DFT results

Calculations on V_O + 2 H near the a-SiO2/a-InGaZnO4 interface (in the amorphous InGaZnO4, 0.8 Å away from interface 1) with HISS (remark: one site in one model; a lower structure may be missing; the passivant doesn't stay bonded at the defect; includes a wider rearrangement of the stack; an unsure charge correction; its depth differs with its charge; not checked against measurements) yield a ΔE of the passivation reaction with H2 molecules as reference, E_F = midgap of a-InGaZnO4 (ΔE < 0 exothermic) of -4.40 eV.